Calculated properties

crystal  space group  case  theory  remark  result
the reaction C2H5* → CH3* + CH2* on Si-terminated HfSi(210) (axes b < c < a)  -  -  rev-vdW-DF2  -  dTS(C–C) of the breaking bond 2.22 Å; abs(ν_imag) at the TS, rigid slab 495 1/cm; Bader charge on the adsorbate in the transition state (net) -1.14 e; ZPE correction to Ea,fwd -0.16 eV
elementary step AlClI3* → AlClI2* + I* on the Al/Cu-terminated η2-CuAl(001) surface, with cell axes ordered b < c < a  -  -  rev-vdW-DF2  -  Al–I distance in the transition state, breaking bond 3.43 Å; abs(ν_imag) at the TS, rigid slab 15 1/cm; Bader charge on the adsorbate in the transition state (net) -1.24 e; ZPE correction to Ea,fwd 0.00 eV
thermal ALD of Mo on Mo(110) from Mo(C6H6)(CO)3, then H2  -  doses: 10 Pa for 2 s then 100 Pa for 10 s, with 5 s purges  a mean-field microkinetic model on RPBE//rev-vdW-DF2 (worse than guessing on published processes)  this model missed its lab check; the model has no sink for the precursor's carbon, so any that stays limits growth; self-limited growth, with solid C favoured; the precursor alone deposits more if its residues can form a compound; not yet steady; growth that counts as self-limited may still rise with the dose  net areal density of Mo atoms added per cycle at 300 °C 1.1 atoms/nm²
anatase (titania)  -  Y–Al complex (Y_Ti–Al_Ti), charge -1, spin 1/2, about Cs symmetry, nucleus: Y with 6 O at 2.12 to 2.34 Å, part of the defect, 2.34 Å from the atom with the most spin  hybrid DFT (HSE06)  this charge is never the stable one  Voronoi spin population of the atom -0.001 electrons; local s-channel spin population (PAW-sphere projection) -0.001 electrons; p-projected spin magnetization within the atom's PAW sphere -0.002 electrons; integrated d spin density inside the atomic PAW sphere -0.003 electrons
a 5-atom Fe cluster on bare MgO(100)  -  unreacted with the surface  rev-vdW-DF2  the same calculation in r2SCAN+rVV10 missed its lab check; the flat form isn't level  energy of the heaped or upright form relative to the flat-lying form -1.57 eV
amorphous mixed oxide of indium, gallium and zinc in the atomic proportions 1:4:1  -  Zn atom (bonded to 4 O; 2.60 Å from the defect) at an O vacancy holding two H (charge +2; as one H on metal and a hydroxyl; the missing O was bonded to 1 In, 1 Ga and 2 Zn; nearest metals Zn at 1.9 Å, Zn at 2.0 Å, Ga at 2.2 Å, In at 2.4 Å and Ga at 3.5 Å)  LAK on r2SCAN geometries  such values missed their lab check; a learned potential made the glass; the structure isn't a minimum in HSE06  ⁶⁷Zn NMR quadrupolar coupling parameter C_Q 38.5 MHz
amorphous indium gallium oxide with an atomic In:Ga ratio of 1:1  -  Ga atom (bonded to 4 O; 3.29 Å from the defect) at interstitial H (charge -1; as H on metal; nearest metals In at 1.8 Å, In at 2.1 Å, In at 3.1 Å, Ga at 3.3 Å and Ga at 3.3 Å)  DFT (r2SCAN)  not checked against measurements; a learned potential made the glass; usually not the lowest form at this charge; includes a lasting rearrangement of the glass; without the cell's charged background, about 0.2 eV higher per unit of positive charge; with the core hole its sign may differ  initial-state Ga 1s binding energy relative to the average for gallium in the defect-free film -0.35 eV; initial-state contribution to the Ga 1s binding energy shift, referenced to the same atom with no defect present 0.04 eV
monoclinic zirconium dioxide  P2_1/c  Ge–Ga complex (Ge_Zr–Ga_Zr), charge -3, atom: Ga with 6 O at 1.93 to 2.31 Å, part of the defect  r2SCAN ΔSCF  such values missed their lab check, which had only other elements  Ga 2p XPS chemical shift vs. Ga on the Zr site (q = -1) -0.46 eV; initial-state Ga 2p binding-energy shift with respect to the Ga_Zr defect with charge -1 -0.45 eV; final-state relaxation contribution to the Ga 2p BE shift (reference: Ga on the Zr sublattice at charge -1) -0.01 eV
alpha-quartz silicon dioxide  -  P–Ga complex (P_Si–Ga_Si), minimum-energy configuration at every charge state  HSEsol  not checked against measurements  defect relaxation volume for q = 0 0.2 Å3; strain derivative of the formation energy in charge state 0 under tensile biaxial strain in the (001) plane -4 meV/%; rate of change of the formation energy with uniaxial-stress tensile strain along [100], q = 0, lowest value over orientations -23 meV/%; strain sensitivity of the defect formation energy under [100] uniaxial tensile stress, signed maximum over orientations (q = 0) 25 meV/%
reactant complex (RC) of the protolysis PtCl2(CO)2(g) + H2O2(g) → Pt(OOH)Cl(CO)2(g) + HCl(g)  -  multiplicity = 1  ωB97M-V//ωB97X-D3(BJ)  not checked against measurements  enthalpy change from the free reactants at 298 K -29.0 kJ mol⁻¹
diffusion of the pair of substitutional Cl and a vacancy on Ni sites along the Σ5 (310)[001] symmetric tilt grain boundary in CsCl-type NiAl  -  -  DFT (r2SCAN)  not checked against measurements; a lower path may exist  migration barrier along [001] 1.73 eV; migration barrier along [1-30] 3.72 eV; lowest activation energy for migration along the boundary minus that in the bulk -1.29 eV; migration barrier in the easiest direction minus the bulk's, plus the segregation energy -3.56 eV
interstitial hydrogen near the interface of SiO2 with Si0.5Ge0.5(001) pseudomorphically strained to Si  -  amorphous SiO2 layer, 5.4 Å away from interface 1, bonded to 1 oxygen when the charge is +1 and to 1 silicon when it is -1  hybrid DFT (HSE06)  one site in one model; its depth differs with its charge; this method missed its lab check; includes rebonding  mass-weighted distortion ΔQ (+1/-1) 9.7 amu^½ Å